Calculated properties

Compound & System & Theory & Remark & Result \\
\hline
a-InGaZnO$_{4}$ at a low density of 5.24 g/cm³ & O atom (bonded to 3 In and 1 Ga; 3.04 Å from the defect) (the lower in coupling of 2 such) at an O vacancy holding one H (charge +1; as H on metal; the missing O was bonded to 2 Ga and 1 Zn; nearest metals Ga at 1.8 Å, Ga at 2.1 Å, Zn at 2.7 Å, In at 3.6 Å and In at 3.9 Å) & HSE06 on r2SCAN geometries & such values missed their lab check; a learned potential made the glass & C_Q (e²qQ/h) of ¹⁷O -2.28 MHz \\
amorphous indium gallium oxide with an atomic In:Ga ratio of 2:1 & O atom (bonded to 2 In and 1 Ga at 1.84 to 2.15 Å), pristine, quenched model 1 & LAK on r2SCAN geometries & such values missed their lab check; a learned potential made the glass & C_Q (e²qQ/h) of ¹⁷O 3.25 MHz \\
amorphous indium gallium zinc oxide with an atomic ratio of In:Ga:Zn = 2:1:1 & O atom (bonded to 1 Ga and 2 Zn at 1.88 to 1.91 Å), pristine, quenched model 5 & LAK on r2SCAN geometries & such values missed their lab check; a learned potential made the glass & C_Q (e²qQ/h) of ¹⁷O 4.48 MHz \\
amorphous form of Ga$_{2}$O$_{3}$ & O atom (bonded to 3 Ga; 3.45 Å from the defect) (the lower in coupling of 2 such) at an O vacancy holding one H (charge -1; as H on metal; the missing O was bonded to 4 Ga; nearest metals Ga at 1.2 Å, Ga at 1.5 Å, Ga at 3.2 Å, Ga at 3.4 Å and Ga at 3.4 Å) & HSE06 on r2SCAN geometries & such values missed their lab check; a learned potential made the glass; metals trap two of the electrons, and in HSE06 such forms are almost never as stable as charge +1 & C_Q (e²qQ/h) of ¹⁷O 4.47 MHz \\
amorphous gallium zinc oxide with an atomic Ga:Zn ratio of 1:1 & O atom (bonded to 2 Ga and 2 Zn; 3.90 Å from the defect) at interstitial H (charge -1; as a hydroxyl; nearest metals Ga at 2.2 Å, Ga at 2.4 Å, Zn at 2.4 Å, Zn at 2.6 Å and Zn at 2.7 Å) & LAK on r2SCAN geometries & such values missed their lab check; a learned potential made the glass; metals trap two of the electrons, and in HSE06 such forms are almost never as stable as charge +1; includes a lasting rearrangement of the glass; the sign means little, as η is near 1 & C_Q (e²qQ/h) of ¹⁷O 2.56 MHz \\
amorphous indium gallium zinc oxide with an atomic ratio of In:Ga:Zn = 1:1:4 & O atom (bonded to 1 In, 1 Ga and 1 Zn at 1.79 to 2.11 Å), pristine, quenched model 1 & r2SCAN with semicore states & such values missed their lab check; a learned potential made the glass & C_Q (e²qQ/h) of ¹⁷O -4.71 MHz \\
amorphous In-Ga-Zn oxide (In:Ga:Zn = 5:1:3) & O atom (bonded to 1 In, 1 Ga and 2 Zn; to 2 In, 1 Ga and 1 Zn without the defect; 2.44 Å from the defect) at interstitial H (charge -1; as H on metal; nearest metals In at 1.9 Å, In at 2.1 Å, Ga at 2.2 Å, Zn at 3.0 Å and Zn at 3.1 Å) & HSE06 on r2SCAN geometries & such values missed their lab check; a learned potential made the glass; usually not the lowest form at this charge & C_Q (e²qQ/h) of ¹⁷O 3.03 MHz \\
amorphous Ga-Zn oxide (Ga:Zn = 5:1) & O atom (bonded to 3 Ga; 2.56 Å from the defect) at interstitial H (charge -1; as H on metal; nearest metals Ga at 1.7 Å, Ga at 2.0 Å, Ga at 2.2 Å, Ga at 2.7 Å and Ga at 2.9 Å) & r2SCAN meta-GGA & such values missed their lab check; a learned potential made the glass; usually not the lowest form at this charge & C_Q (e²qQ/h) of ¹⁷O 6.36 MHz; electric-field-gradient (EFG) asymmetry η 0.34 \\
amorphous indium gallium oxide with an atomic In:Ga ratio of 3:1 & O atom (bonded to 3 In at 2.07 to 2.13 Å), pristine, quenched model 4 & LAK on r2SCAN geometries & such values missed their lab check; a learned potential made the glass & C_Q (e²qQ/h) of ¹⁷O 5.38 MHz \\
amorphous indium gallium zinc oxide with an atomic ratio of In:Ga:Zn = 4:2:3 & O atom (bonded to 3 In and 1 Zn; 3.06 Å from the defect) at interstitial H (charge +1; as a hydroxyl; nearest metals Ga at 2.4 Å, In at 2.7 Å, Ga at 2.8 Å, In at 2.8 Å and In at 2.8 Å) & LAK on r2SCAN geometries & such values missed their lab check; a learned potential made the glass & C_Q (e²qQ/h) of ¹⁷O 2.01 MHz \\
amorphous indium gallium oxide with an atomic In:Ga ratio of 1:1 & O atom (bonded to 4 In at 2.18 to 2.35 Å), pristine, quenched model 1 & r2SCAN with semicore states & such values missed their lab check; a learned potential made the glass & C_Q (e²qQ/h) of ¹⁷O 1.78 MHz \\
amorphous indium gallium zinc oxide with an atomic ratio of In:Ga:Zn = 3:2:1 & O atom (bonded to 2 In and 1 Ga at 1.82 to 2.12 Å) (the lower in coupling of 2 such), pristine, quenched model 1 & r2SCAN with semicore states & such values missed their lab check; a learned potential made the glass & C_Q (e²qQ/h) of ¹⁷O 5.42 MHz \\
amorphous indium gallium zinc oxide with an atomic ratio of In:Ga:Zn = 1:4:1 & O atom (bonded to 3 Ga; 2.81 Å from the defect) at interstitial H (charge -1; as a hydroxyl; nearest metals Ga at 2.4 Å, Ga at 2.4 Å, Ga at 2.4 Å, Ga at 2.5 Å and Ga at 2.8 Å) & LAK on r2SCAN geometries & such values missed their lab check; a learned potential made the glass; it may ionize in a larger cell; metals trap two of the electrons, and in HSE06 such forms are almost never as stable as charge +1 & C_Q (e²qQ/h) of ¹⁷O 3.76 MHz \\
amorphous indium zinc oxide with an atomic In:Zn ratio of 1:5 & O atom (of a hydroxyl; neighbours Zn at 2.06 Å (which has 4 O), Zn at 2.07 Å (4 O), Zn at 2.09 Å (4 O); H at 0.970 Å; 0.97 Å from the defect) at interstitial H (charge +1; as a hydroxyl; nearest metals Zn at 2.4 Å, Zn at 2.5 Å, Zn at 2.5 Å, Zn at 2.6 Å and Zn at 2.7 Å) & HSE06 on r2SCAN geometries & such values missed their lab check; a learned potential made the glass; includes a lasting rearrangement of the glass & C_Q (e²qQ/h) of ¹⁷O -6.34 MHz; electric-field-gradient (EFG) asymmetry η 0.45 \\
amorphous indium zinc oxide with an atomic In:Zn ratio of 1:1 & O atom (bonded to 1 In and 3 Zn; 3.03 Å from the defect) at an O vacancy (charge 0; the missing O was bonded to 1 In and 3 Zn; nearest metals In at 1.5 Å, Zn at 1.7 Å, Zn at 2.4 Å, Zn at 2.4 Å and In at 3.4 Å) & LAK on r2SCAN geometries & such values missed their lab check; a learned potential made the glass & C_Q (e²qQ/h) of ¹⁷O -2.31 MHz \\
amorphous indium gallium zinc oxide with an atomic ratio of In:Ga:Zn = 1:3:2 & O atom (bonded to 2 Ga and 1 Zn; 3.78 Å from the defect) at interstitial H (charge -1; as a hydroxyl; nearest metals Zn at 2.4 Å, In at 2.7 Å, In at 2.8 Å, Ga at 2.8 Å and Ga at 3.0 Å) & HSE06 on r2SCAN geometries & such values missed their lab check; a learned potential made the glass; it may ionize in a larger cell; metals trap two of the electrons, and in HSE06 such forms are almost never as stable as charge +1 & C_Q (e²qQ/h) of ¹⁷O 5.13 MHz \\
amorphous indium gallium zinc oxide with an atomic ratio of In:Ga:Zn = 1:2:1 & O atom (bonded to 2 Ga and 1 Zn at 1.81 to 2.00 Å), pristine, quenched model 1 & r2SCAN meta-GGA & such values missed their lab check; a learned potential made the glass & C_Q (e²qQ/h) of ¹⁷O 6.02 MHz; electric-field-gradient (EFG) asymmetry η 0.49 \\
amorphous form of In$_{2}$O$_{3}$ & O atom (bonded to 4 In; 3.94 Å from the defect) at interstitial H (charge +1; as a hydroxyl; nearest metals In at 2.6 Å, In at 2.6 Å, In at 2.9 Å, In at 3.0 Å and In at 3.2 Å) & r2SCAN meta-GGA & such values missed their lab check; a learned potential made the glass & C_Q (e²qQ/h) of ¹⁷O 1.10 MHz; electric-field-gradient (EFG) asymmetry η 0.52 \\
amorphous In-Ga oxide (In:Ga = 1:2) & O atom (bonded to 2 In and 2 Ga; 3.70 Å from the defect) at an O vacancy (charge +2; the missing O was bonded to 1 In and 2 Ga; nearest metals Ga at 2.1 Å, In at 2.1 Å, Ga at 2.2 Å, Ga at 2.6 Å and Ga at 3.4 Å) & r2SCAN meta-GGA & such values missed their lab check; a learned potential made the glass; includes a lasting rearrangement of the glass; the sign means little, as η is near 1 & C_Q (e²qQ/h) of ¹⁷O -1.53 MHz; electric-field-gradient (EFG) asymmetry η 0.91 \\
amorphous indium zinc oxide with an atomic In:Zn ratio of 5:1 & O atom (bonded to 3 In at 2.05 to 2.12 Å), pristine, quenched model 1 & r2SCAN with semicore states & such values missed their lab check; a learned potential made the glass & C_Q (e²qQ/h) of ¹⁷O 3.30 MHz \\
amorphous In-Zn oxide (In:Zn = 1:3) & O atom (bonded to 4 Zn; 3.16 Å from the defect) at interstitial H (charge -1; as a hydroxyl; nearest metals Zn at 2.4 Å, In at 2.5 Å, Zn at 2.6 Å, In at 2.6 Å and Zn at 2.8 Å) & LAK on r2SCAN geometries & such values missed their lab check; a learned potential made the glass; metals trap two of the electrons, and in HSE06 such forms are almost never as stable as charge +1; includes a lasting rearrangement of the glass & C_Q (e²qQ/h) of ¹⁷O 2.40 MHz \\
amorphous In-Ga-Zn oxide (In:Ga:Zn = 3:1:1) & O atom (bonded to 1 In, 2 Ga and 1 Zn at 1.93 to 2.23 Å), defect-free, quenched sample 1 & LAK on r2SCAN geometries & such values missed their lab check; a learned potential made the glass & C_Q (e²qQ/h) of ¹⁷O -2.04 MHz \\
amorphous indium gallium zinc oxide with an atomic ratio of In:Ga:Zn = 1:3:6 & O atom (bonded to 1 In, 1 Ga and 1 Zn; 3.46 Å from the defect) at an O vacancy holding two H (charge 0; as two H on metals; the missing O was bonded to 1 In, 1 Ga and 1 Zn; nearest metals Ga at 2.2 Å, Zn at 2.2 Å, In at 2.3 Å, Zn at 3.3 Å and Zn at 3.5 Å) & LAK on r2SCAN geometries & such values missed their lab check; a learned potential made the glass & C_Q (e²qQ/h) of ¹⁷O 4.97 MHz \\
amorphous indium gallium zinc oxide with an atomic ratio of In:Ga:Zn = 2:2:1 & O atom (bonded to 2 In and 1 Ga at 1.84 to 2.26 Å), pristine, quenched model 3 & HSE06 on r2SCAN geometries & such values missed their lab check; a learned potential made the glass & C_Q (e²qQ/h) of ¹⁷O 4.85 MHz \\